Simulation summary

With DFT-r2SCAN, we obtain for an ordered substitutional alloy with Sc occupying 1/8 of the Al sites in AlN in P6_3mc (wurtzite, charge-neutral Al7ScN8 supercell, space group P3m1, uniaxial tension along [0001], other stress components relaxed) a ΔV/V0 at 15% tensile strain of 10.5 %, a ΔV/V0 at 15.6% tensile strain of 11.1 % and a ΔV/V0 at 16% tensile strain of 11.4 %.
Calculations on GaN in P6_3mc (B4 structure, fully relaxed (pure) shear in the (10-10)[0001] system) with DFT-r2SCAN yield a shear-induced dilatation at 21% shear strain of -0.8 %, a shear-induced dilatation at 24.5% shear strain of -1.1 %, a shear-induced dilatation at 28% shear strain of -1.4 % and a shear-induced dilatation at 31.5% shear strain of -1.6 %.
With DFT-r2SCAN, we obtain for an ordered alloy with C on 1 of 8 Si sites in Si in Fd-3m (neutral Si7C cell of symmetry P-43m, in shear on (111) along [11-2], other stresses relaxed) a shear-induced dilatation at 1.4% shear strain of 0.0 %, a shear-induced dilatation at 3.5% shear strain of 0.0 %, a shear-induced dilatation at 7% shear strain of -0.1 %, a shear-induced dilatation at 10.5% shear strain of -0.3 %, a shear-induced dilatation at 14% shear strain of -0.7 % and a shear-induced dilatation at 17.5% shear strain of -1.2 %.
With DFT-r2SCAN, we obtain for Al in Fm-3m ([110] compression with full transverse and shear relaxation) (remark: past the peak, where the crystal may have given way; past the first instability in r2SCAN) a relative volume change at 25.5% compressive strain of -2.4 %.
With DFT-r2SCAN, we obtain for SiC in P63mc (4H polytype, in tension along [2-1-13], other stresses relaxed) a ΔV/V0 at 15% tensile strain of 12.4 %, a ΔV/V0 at 16.5% tensile strain of 13.7 %, a ΔV/V0 at 17.5% tensile strain of 14.6 %, a ΔV/V0 at 18.8% tensile strain of 15.9 % and a ΔV/V0 at 20% tensile strain of 17.2 %.
With DFT-r2SCAN, we obtain for C in Fd-3m (biaxial tension, εxx = εyy, σzz = 0, z ⊥ (110)) a relative volume change at 12% biaxial strain of 24.5 %, a relative volume change at 14% biaxial strain of 28.9 %, a relative volume change at 16% biaxial strain of 33.2 %, a relative volume change at 18% biaxial strain of 37.6 % and a relative volume change at 20% biaxial strain of 41.8 %.
Calculations on Ru in P6_3/mmc ([2-1-10] compression with full transverse and shear relaxation) with DFT-r2SCAN (remark: past the first instability in r2SCAN) yield a relative volume change at 14% compressive strain of -5.9 %, a relative volume change at 15.3% compressive strain of -5.3 %, a relative volume change at 16% compressive strain of -4.5 %, a relative volume change at 16.2% compressive strain of -4.2 %, a relative volume change at 16.5% compressive strain of -3.6 % and a relative volume change at 17% compressive strain of -2.5 %.
Calculations on WSi2 in I4/mmm (C11b phase, under uniaxial tensile stress along [101]) with DFT-r2SCAN yield a ΔV/V0 at 1% tensile strain of 0.7 %, a ΔV/V0 at 2.5% tensile strain of 1.7 %, a ΔV/V0 at 5% tensile strain of 3.5 %, a ΔV/V0 at 7.5% tensile strain of 5.3 % and a ΔV/V0 at 10% tensile strain of 7.0 %.
Calculations on TiN in Fm-3m (in compression along [110], other stresses relaxed) with DFT-r2SCAN (remark: past the first instability in r2SCAN) yield a relative volume change at 20% compressive strain of -10.6 %, a relative volume change at 22% compressive strain of -11.2 %, a relative volume change at 23% compressive strain of -11.2 %, a relative volume change at 23.5% compressive strain of -11.3 %, a relative volume change at 24% compressive strain of -11.1 % and a relative volume change at 25.1% compressive strain of -11.4 %.
With DFT-r2SCAN, we obtain for GaAs in F-43m ([110] compression with full transverse and shear relaxation) a relative volume change at 0.8% compressive strain of -0.5 %, a relative volume change at 2% compressive strain of -1.2 %, a relative volume change at 4% compressive strain of -2.3 %, a relative volume change at 6% compressive strain of -3.6 %, a relative volume change at 8% compressive strain of -4.9 % and a relative volume change at 10% compressive strain of -6.1 %.
Calculations on LiNbO3 in R3c (LiNbO3-type structure, in shear on (0001) along [2-1-10], other stresses relaxed) with DFT-r2SCAN yield a shear-induced dilatation at 1.4% shear strain of 0.0 %, a shear-induced dilatation at 3.5% shear strain of 0.2 %, a shear-induced dilatation at 7% shear strain of 0.7 %, a shear-induced dilatation at 10.5% shear strain of 1.5 %, a shear-induced dilatation at 12.2% shear strain of 2.2 % and a shear-induced dilatation at 14% shear strain of 3.0 %.
With DFT-r2SCAN, we obtain for RuAl in Pm-3m ([100] tensile deformation with full transverse and shear relaxation) a ΔV/V0 at 1% tensile strain of 0.4 %, a ΔV/V0 at 2.5% tensile strain of 0.9 %, a ΔV/V0 at 5% tensile strain of 1.9 %, a ΔV/V0 at 7.5% tensile strain of 2.9 %, a ΔV/V0 at 10% tensile strain of 4.0 % and a ΔV/V0 at 12.5% tensile strain of 5.0 %.
Calculations on CdTe in F-43m (in shear on (111) along [1-10], other stresses relaxed) with DFT-r2SCAN yield a shear-induced dilatation at 21% shear strain of -1.8 %, a shear-induced dilatation at 24.5% shear strain of -2.5 %, a shear-induced dilatation at 28% shear strain of -3.5 %, a shear-induced dilatation at 31.5% shear strain of -4.5 %, a shear-induced dilatation at 35% shear strain of -5.6 % and a shear-induced dilatation at 38.5% shear strain of -6.7 %.
With DFT-r2SCAN, we obtain for Ge in Fd-3m (shear plane (001), shear direction [100], remaining stresses zero) a shear-induced dilatation at 1.4% shear strain of 0.0 %, a shear-induced dilatation at 3.5% shear strain of 0.0 %, a shear-induced dilatation at 7% shear strain of 0.2 %, a shear-induced dilatation at 10.5% shear strain of 0.4 %, a shear-induced dilatation at 14% shear strain of 0.6 % and a shear-induced dilatation at 17.5% shear strain of 0.6 %.
Calculations on CoSi2 in Fm-3m (fluorite-type structure, in hydrostatic tension) with DFT-r2SCAN yield a relative volume change at 0.8% mean linear strain of 2.4 %, a relative volume change at 2% mean linear strain of 6.1 %, a relative volume change at 4% mean linear strain of 12.5 %, a relative volume change at 6% mean linear strain of 19.1 %, a relative volume change at 8% mean linear strain of 26.0 % and a relative volume change at 10% mean linear strain of 33.1 %.
Calculations on MoSi2 in I4/mmm (C11b phase, strained along the (110) normal, no lateral cell relaxation) with DFT-r2SCAN (remark: past the first instability in r2SCAN) yield a ΔV/V0 at 12% tensile strain of 12.0 %, a ΔV/V0 at 15% tensile strain of 15.0 %, a ΔV/V0 at 18% tensile strain of 18.0 %, a ΔV/V0 at 21% tensile strain of 21.0 %, a ΔV/V0 at 24% tensile strain of 24.0 % and a ΔV/V0 at 27% tensile strain of 27.0 %.
Calculations on Ir in Fm-3m (under a constant hydrostatic pressure of 8 GPa, in tension along [100], other stresses relaxed, stress and strain counted from the hydrostatic state) with DFT-r2SCAN (remark: past the first instability in r2SCAN) yield a ΔV/V0 at 12.5% tensile strain of 6.1 %, a ΔV/V0 at 15% tensile strain of 7.3 %, a ΔV/V0 at 17.5% tensile strain of 8.4 %, a ΔV/V0 at 20% tensile strain of 9.7 %, a ΔV/V0 at 22.5% tensile strain of 10.9 % and a ΔV/V0 at 25% tensile strain of 12.2 %.
With DFT-r2SCAN, we obtain for W in Im-3m (stretched along [111] with all other stress components relaxed to a constant 2 GPa hydrostatic tension, stress and strain in excess of their hydrostatic values) a ΔV/V0 at 30% tensile strain of 12.5 %.
With DFT-r2SCAN, we obtain for LiTaO3 in R3c (LiNbO3-type phase, compressed in the [10-10] direction under uniaxial stress conditions) a relative volume change at 12% compressive strain of -7.1 %, a relative volume change at 14% compressive strain of -8.4 % and a relative volume change at 16% compressive strain of -9.7 %.
With DFT-r2SCAN, we obtain for Al2O3 in R-3c (corundum-type structure, in tension along [2-1-13], other stresses relaxed) a ΔV/V0 at 10.6% tensile strain of 6.6 %, a ΔV/V0 at 11.2% tensile strain of 7.0 % and a ΔV/V0 at 12.5% tensile strain of 7.9 %.
With DFT-r2SCAN, we obtain for an ordered substitutional alloy with Ga occupying 1/4 of the In sites in InP in F-43m (charge-neutral In3GaP4 cell with P-43m symmetry, sheared on the (111) plane in the [11-2] direction, remaining stresses relaxed to zero) a shear-induced dilatation at 21% shear strain of -1.3 %, a shear-induced dilatation at 24.5% shear strain of -1.9 %, a shear-induced dilatation at 28% shear strain of -2.5 %, a shear-induced dilatation at 31.5% shear strain of -3.2 %, a shear-induced dilatation at 35% shear strain of -4.1 % and a shear-induced dilatation at 38.5% shear strain of -5.0 %.
With DFT-r2SCAN, we obtain for NiAl in Pm-3m (under negative hydrostatic pressure) (remark: past the first instability in r2SCAN) a relative volume change at 10% mean linear strain of 33.1 %, a relative volume change at 12% mean linear strain of 40.5 %, a relative volume change at 14% mean linear strain of 48.2 %, a relative volume change at 16% mean linear strain of 56.1 %, a relative volume change at 18% mean linear strain of 64.3 % and a relative volume change at 20% mean linear strain of 72.8 %.
Calculations on NbN in Fm-3m ([110] tensile deformation with full transverse and shear relaxation) with DFT-r2SCAN (remark: in r2SCAN the structure is unstable, or nearly so, even before it's strained) yield a ΔV/V0 at 1% tensile strain of 0.2 %, a ΔV/V0 at 2.5% tensile strain of 0.7 %, a ΔV/V0 at 5% tensile strain of 1.2 %, a ΔV/V0 at 6.2% tensile strain of 1.4 %, a ΔV/V0 at 6.6% tensile strain of 1.4 % and a ΔV/V0 at 6.9% tensile strain of 1.5 %.
Calculations on ZnO in P6_3mc (B4 structure, fully relaxed (pure) shear in the (10-10)[0001] system) with DFT-r2SCAN (remark: past the first instability in r2SCAN) yield a shear-induced dilatation at 31.5% shear strain of -4.5 %, a shear-induced dilatation at 32.6% shear strain of -4.9 % and a shear-induced dilatation at 35% shear strain of -5.7 %.
With DFT-r2SCAN, we obtain for Ag in Fm-3m (shear plane (001), shear direction [100], remaining stresses zero) a shear-induced dilatation at 1.4% shear strain of 0.0 %, a shear-induced dilatation at 3.5% shear strain of 0.1 %, a shear-induced dilatation at 7% shear strain of 0.4 %, a shear-induced dilatation at 8.8% shear strain of 0.6 %, a shear-induced dilatation at 10.5% shear strain of 0.8 % and a shear-induced dilatation at 11.4% shear strain of 0.9 %.
Calculations on Ta in Im-3m ([111] tensile deformation with full transverse and shear relaxation) with DFT-r2SCAN yield a ΔV/V0 at 1% tensile strain of 0.3 %, a ΔV/V0 at 2.5% tensile strain of 0.9 %, a ΔV/V0 at 5% tensile strain of 1.7 %, a ΔV/V0 at 7.5% tensile strain of 2.4 % and a ΔV/V0 at 8.8% tensile strain of 2.6 %.
With DFT-r2SCAN, we obtain for TaN in P-6m2 (WC-type, uniaxial strain perpendicular to (0001), lateral lattice parameters fixed) (remark: past the first instability in r2SCAN) a ΔV/V0 at 15% tensile strain of 15.0 %, a ΔV/V0 at 18% tensile strain of 18.0 %, a ΔV/V0 at 21% tensile strain of 21.0 %, a ΔV/V0 at 24% tensile strain of 24.0 %, a ΔV/V0 at 27% tensile strain of 27.0 % and a ΔV/V0 at 30% tensile strain of 30.0 %.
Calculations on Si3N4 in P6_3/m (β-Si3N4 type, strained along the (10-10) normal, no transverse cell relaxation) with DFT-r2SCAN yield a ΔV/V0 at 24% tensile strain of 24.0 %.